compound  system  method  remark  result
indium zinc oxide (amorphous, 1 In per 3 Zn)  Zn atom (with a share of the trapped electrons; neighbours O at 1.93, 2.00 and 2.20 Å; nearest metal In at 2.53 Å; 2.84 Å from the defect) at an O vacancy holding one H (charge -1; as H on metal; the missing O was bonded to 2 In and 2 Zn; nearest metals Zn at 2.1 Å, In at 2.2 Å, In at 2.3 Å, Zn at 2.8 Å and Zn at 3.0 Å)  DFT (r2SCAN)  such values missed their lab check; a learned potential made the glass; it may ionize in a larger cell; metals trap two of the electrons, and in HSE06 such forms are almost never as stable as charge +1  C_Q (e²qQ/h) of ⁶⁷Zn 23.8 MHz; quadrupole asymmetry parameter η 0.49
gallium zinc oxide (amorphous, 1 Ga per 5 Zn)  Zn atom (bonded to 4 O; 2.90 Å from the defect) at interstitial H (charge +1; as a hydroxyl; nearest metals Zn at 2.4 Å, Zn at 2.4 Å, Zn at 2.5 Å, Zn at 2.6 Å and Zn at 2.8 Å)  LAK on r2SCAN geometries  such values missed their lab check; a learned potential made the glass; includes a lasting rearrangement of the glass  C_Q (e²qQ/h) of ⁶⁷Zn 16.7 MHz
amorphous indium gallium zinc oxide with an atomic ratio of In:Ga:Zn = 1:3:6  Zn atom (bonded to 4 O at 1.94 to 2.05 Å) (the higher in coupling of 2 such), melt-quench model no. 7, without defects  DFT (r2SCAN)  such values missed their lab check; a learned potential made the glass  C_Q (e²qQ/h) of ⁶⁷Zn 11.3 MHz; quadrupole asymmetry parameter η 0.77
amorphous In-Ga-Zn oxide (In:Ga:Zn = 1:4:1)  Zn atom (neighbours O at 1.92, 1.92 and 1.93 Å; H at 1.67 Å; nearest metal Zn at 2.62 Å; 1.67 Å from the defect) at an O vacancy holding two H (charge +2; as one H on metal and a hydroxyl; the missing O was bonded to 1 In, 1 Ga and 2 Zn; nearest metals Zn at 1.9 Å, Zn at 2.0 Å, Ga at 2.2 Å, In at 2.4 Å and Ga at 3.5 Å)  LAK on r2SCAN geometries  such values missed their lab check; a learned potential made the glass; the structure isn't a minimum in HSE06  C_Q (e²qQ/h) of ⁶⁷Zn 10.2 MHz; quadrupole asymmetry parameter η 0.70